We ran DD-PBE0 on HSE06 geometries on N on Si's site next to Zn on Si's site in diamond cubic Si (space group Fd-3m) (charge 0, spin 1/2, about Cs symmetry, nucleus: Si with 4 Si at 2.35 to 2.36 Å, 3.84 Å from the atom with the most spin, mean of 2 alike) (remark: the isotropic part lacks core polarization) and found that its ²⁹Si isotropic hf coupling (Axx + Ayy + Azz)/3 is -5.10 MHz and its b(²⁹Si) (A∥ = a + 2b) is -2.49 MHz.
When Ta at the Hf position (Ta_Hf) in monoclinic HfO2 (space group P2_1/c) (charge +1, atom: Hf with 7 O at 2.04 to 2.22 Å, 3.9 Å from the defect) is calculated with PBEsol ΔSCF on r²SCAN geometries (remark: such values missed their lab check, which had only other elements; the frozen core may make Hf's shifts 10 to 20% too large), the binding-energy shift of the Hf 4f photoemission peak from its position in the defect-free material is 0.27 eV.
When an O atom (bonded to 1 In, 2 Ga and 1 Zn at 1.84 to 2.26 Å) in non-crystalline InGaZnO4 formed by cooling at 3 kelvin per picosecond (melt-quench model no. 7, without defects) is calculated with HSE06 on r²SCAN geometries (remark: such values missed their lab check; a learned potential made the glass), the C_Q (e²qQ/h) of ¹⁷O is 2.15 MHz.
We ran r²SCAN+rVV10 on fluorine atom bound to the bare titanium(0001) surface (adsorbate density 0.84 nm^-2) (remark: this method missed its lab check; the slab's magnetism is unchecked; the slab's magnetism is probably much exaggerated) and found that its adsorption energy (negative if bound) is -6.58 eV and its E_ads (vs. ½ F2) is -5.72 eV.
We ran rev-vdW-DF2 on r²SCAN+rVV10 geometries on Co adatom on substrate-free graphene with a V2 (divacancy) defect (remark: not checked against measurements; leaving the opening costs more; this method shows no barrier at that structure) and found that its permeation barrier across the sheet, referenced to the lowest-energy site is -0.44 eV.
When the oxidation of the Si-Si bond in the silicon cluster model Si(SiH3)3-SiH3 by H2O2 in aqueous solution (extra explicit H2O: 3, etchant: 1 mol/L, reaction type: multistep oxidation) is calculated with PBE0-D3(BJ)/SMD//B3LYP-D4 (remark: this method missed its lab check; the change with temperature is unreliable), the log10 k (Eyring, per bond, k in s⁻¹, 80 °C, 1 M etchant) is -5.9.
When migration of the Ag interstitial in NiSi (space group Pnma) (lattice parameters b < a < c) is calculated with DFT-r2SCAN, the net atomic charge of Ag from Bader analysis, lowest-energy state is -0.27 e, the Ag magnetic moment in the lowest-energy configuration is 0.0 μB, the relaxation volume in the lowest-energy state is 21.8 Å³, the shortest Ag-Si distance in the lowest-energy state is 2.42 angstrom and the shortest Ag-Ni distance in the lowest-energy state is 2.53 angstrom.
When GaMe3 adsorbed on bare θ-TaN(0001), ending in Ta (coverage 1.12 per nm², intact) is calculated with rev-vdW-DF2 (remark: the surface is metastable, as it has a lower form; at best metastable, as a reacted form is lower in r2SCAN+rVV10), the shortest bond from adsorbate Ga to surface Ta is 2.76 angstrom.
We ran DFT-r2SCAN on an O atom (bonded to 1 In and 3 Zn; 3.28 Å from the defect) at an O vacancy (charge 0; the missing O was bonded to 2 In and 2 Zn; nearest metals In at 1.7 Å, Zn at 2.2 Å, In at 2.4 Å, Zn at 2.6 Å and Zn at 3.3 Å) in a-InZnO (In:Zn = 2:1) (remark: not checked against measurements; a learned potential made the glass; with the core hole its sign may differ) and found that its initial-state O 1s binding energy relative to the average for oxygen in the defect-free film is -0.27 eV and its O 1s binding energy shift in the initial-state approximation, relative to the same atom without the defect is -0.29 eV.
When an O atom (bonded to H and C, and to Cu of the surface; donating an H bond to O) of intact adsorbed hexafluoroacetylacetone (enol) on clean Cu(111) surface (1.14 nm⁻² coverage) is calculated with PBEsol ΔSCF on r²SCAN+rVV10 geometries (remark: not checked against measurements), the core-level O 1s binding-energy shift (relative to O bonded to H and C in gaseous Hhfac, after adding the adsorbate-free surface's work function) is -3.10 eV.
We ran HSE06-D3(BJ)//r²SCAN+rVV10 on the reaction OH* + aniline → NHPh* + H2O on m-ZrO2(-111) hydroxylated with 4.5 bridging OH nm⁻² (surface cell area 1.33 nm²) (remark: not checked against measurements) and found that its adsorbed-product state energy with respect to the isolated reactants is -1.41 eV, its ΔE_rxn (separated reactants → separated products) is -0.18 eV and its desorption energy of the gaseous by-product is 1.22 eV.
We ran RPBE on rescaled rev-vdW-DF2 geometries on Sn substituting for one Pt atom in the first layer of the Pt(111) surface (remark: the same calculation in rev-vdW-DF2 missed its lab check on pure metals) and found that its formation energy of substitutional Sn on the Pt site (relative to bulk solid α-Sn and Pt) is -1.94 eV and its energy of the impurity at this site relative to the same kind of site 4.6 Å deep (negative means more stable here) is -0.70 eV.
When N on O's site in HfZrO4 (space group Pc) (polar orthorhombic phase, Hf and Zr in alternate (001) planes, charge 0, spin 1/2, on the O site with 2 Hf and 1 Zr at a mean 2.11 Å, about C1 symmetry, nucleus: O with 2 Hf at 2.13 to 2.26 Å and 2 Zr at 2.13 to 2.28 Å, 2.84 Å from the atom with the most spin) is calculated with PBEsol on HSE06 geometries (remark: this charge is never the stable one), the isotropic ¹⁷O hyperfine constant A_iso is -5.16 MHz, the ¹⁷O anisotropic HFCC A_aniso (A∥ = A_iso + 2A_aniso) is -4.58 MHz, the ¹⁷O nuclear quadrupole coupling e²Qq/h is -1.12 MHz and the spin-up minus spin-down electron count in the atom's Voronoi cell is 0.029 electrons.
When the reaction Mo(NtBu)2(NMe2)* + H2 → MoH(NtBu)(NHtBu)(NMe2)* on amorphous Si3N4 with 4.3 NH2 and 4.3 NH per nm², carrying the product of N-H* + Mo(NtBu)2(NMe2)2 → N-Mo(NtBu)2(NMe2)* + HNMe2 (2.33 nm² cell, gas at 10 Pa) is calculated with transition-state theory on HSE06-D3(BJ)//r²SCAN+rVV10 (remark: not checked against measurements; its edge-sharing tetrahedra may be unusually reactive; one patch of a glass that a learned potential made; the product can fall back, so it assumes a further step that takes 1 s; the slab has a lower form; with estimated vibrations), the log10 of the net turnover frequency in s⁻¹ at 150 °C, neglecting competing reactions is -14.6, the log10 of the net turnover frequency in s⁻¹ at 250 °C, neglecting competing reactions is -14.1, the log10 of the net turnover frequency in s⁻¹ at 350 °C, neglecting competing reactions is -13.7 and the log10 of the net turnover frequency in s⁻¹ at 450 °C, neglecting competing reactions is -13.4.
When monoclinic P21/c Hf0.5Zr0.5O2 co-doped with In (3.12%) and Ta (3.12%) on the cation sublattice (σ = 0, single SQS configuration, Hf15Zr15InTaO64) is calculated with DFT-HSE06 (remark: not checked against measurements), the smallest pseudocubic lattice constant is 5.136 angstrom, the length of the middle pseudocubic axis is 5.181 angstrom and the largest pseudocubic lattice parameter is 5.313 angstrom.
When a rearranged form of bare β-Ga2O3(010), after replacing 2.9 O per nm² by 2 Br each (1.37 nm² cell) is calculated with r²SCAN+rVV10 (remark: a rebuilt layer, which a real surface needn't reach), the Ev of the slab's upper half relative to E_vac is -7.00 eV and the conduction band minimum of the slab's upper half relative to vacuum is -4.09 eV.
We ran r²SCAN+rVV10 on the reaction SiCl2(g) → SiCl2* (addition to dangling bonds; the Si atom bridges the two sites) at the two atoms of one dimer (bare Ge and bare Ge) on clean Si(001)-(2×1) surface (2.36 nm² supercell) (remark: not checked against measurements) and found that its reaction energy relative to the separated reactants is -2.26 eV.
When magnesium-doped ZnO, hexagonal BN-like polymorph with planarity enforced, 16.7% cation-site doping (σ = 0, single SQS configuration, Zn40Mg8O48) is calculated with DFT (LDA) (remark: not checked against measurements), the relative energy with respect to the wurtzite phase is 88.4 meV per formula unit.
We ran DFT-r2SCAN on a Ga atom (neighbours O at 1.80, 1.81 and 1.87 Å; nearest metal Ga at 2.67 Å; 1.4 Å from the defect) at an O vacancy (charge +1; the missing O was bonded to 2 Ga and 1 Zn; nearest metals Ga at 1.4 Å, Ga at 1.7 Å, Zn at 2.6 Å, Zn at 3.1 Å and Zn at 3.2 Å) in a-GaZnO (Ga:Zn = 1:5) (remark: a learned potential made the glass; the structure isn't a minimum in HSE06; this form is never the stable one in HSE06) and found that its s contribution to the local spin moment in the PAW sphere is 0.034 electrons, its p component of the local spin magnetization in the PAW sphere is 0.079 electrons and its atomic d spin population ρd within the PAW radius is 0.017 electrons.
When an osmium film strained to the in-plane lattice constant of bare MgO(100) is calculated with rev-vdW-DF2 (remark: the same calculation in r2SCAN+rVV10 missed its lab check on wetting), the ΔEf (ML 1) per atom vs. unstrained bulk metal, negative for wetting is 4.26 eV, the ΔE per atom for adding monolayer 2 from unstrained bulk metal is -0.99 eV, the ΔE per atom for adding monolayer 3 from unstrained bulk metal is 1.17 eV, the excess surface energy of the monolayer-covered substrate over the bare substrate, bulk-metal reference is 7.75 J m⁻² and the −E_ads per atom for the first monolayer, relative to free atoms (positive = bound) is 4.46 eV.
When the reaction Ni(tmeda)(C2H5)Cl* → Ni(tmeda)(C2H4)Cl* + H* on Al/Ni-terminated NiAl(110) (tmeda: tetramethylethylenediamine) is calculated with harmonic transition-state theory on RPBE//rev-vdW-DF2, the log10 of the rate constant of the forward reaction in s⁻¹ at 200 °C is -4.8, the log10 of the rate constant of the forward reaction in s⁻¹ at 300 °C is -1.8 and the log10 of the rate constant of the forward reaction in s⁻¹ at 400 °C is 0.3.
We ran ωB97X-D3(BJ) on the gas-phase oxidative addition MoCp(CO)(NO) + SiH2Cl2 → Mo(SiH2Cl)CpCl(CO)(NO) and found that its r(Si-Cl) for the reacting bond of reactant 2 is 2.04 angstrom, its Si–Cl Mayer bond order in the second reactant (reacting bond) is 1.18 and its q(Si) (Hirshfeld, second reactant) is 0.35 e.
When single Zn adatom on a free-standing pristine 1T-SnS2 monolayer (at the top of the penetration barrier) is calculated with r²SCAN+rVV10, the deformation energy, E_def, of the 2D sheet is 3.60 eV.
When NH2 on hydroxylated α-Al2O3(0001) with 15.3 bridging OH per nm² (0.73 intact molecules per nm²) is calculated with r²SCAN+rVV10 (remark: not checked against measurements), the adsorption energy (negative if bound) is -0.41 eV.